Simulation summary

| Compound | System | Functional | Remark | C_Q (e²qQ/h) of ⁷¹Ga [MHz] | Electric-field-gradient (EFG) asymmetry η |
|---|---|---|---|---|---|
| a-InGaZnO4 (low density, 5.24 g/cc) | Ga atom (with a share of the trapped electrons; neighbours O at 1.85, 1.92 and 1.93 Å; nearest metal Ga at 2.42 Å; 3.63 Å from the defect) at interstitial H (charge -1; as a hydroxyl; nearest metals Zn at 2.5 Å, Ga at 2.7 Å, In at 2.9 Å, Ga at 3.3 Å and Ga at 3.6 Å) | LAK on r2SCAN geometries | such values missed their lab check; a learned potential made the glass; metals trap two of the electrons, and in HSE06 such forms are almost never as stable as charge +1; includes a lasting rearrangement of the glass | -30.8 | 0.12 |